Computed values

- Ti(OiPr)4 adsorbed on Ge(100)-(2×1), with one OH and one H on each dimer, and every OH on the same side of the row, coverage 0.39 per nm², intact: r²SCAN+rVV10 (remark: at best metastable, as a reacted form is lower in r2SCAN+rVV10) min. d(Ti–O), adsorbate Ti to surface O 2.32 Å, min. d(H···O), H-bond with surface O-H as the donor 1.73 Å, largest Δd(Ti-O) on adsorption 0.066 Å, largest Δd(C-O) on adsorption 0.011 Å